Calculations on Na interstitial in a-Ru70Ta30 (relaxed from the largest voids, site-averaged) with RPBE on r²SCAN geometries (remark: not checked against measurements; a learned potential made the glass) yield an insertion energy relative to bulk Na of 2.73 eV.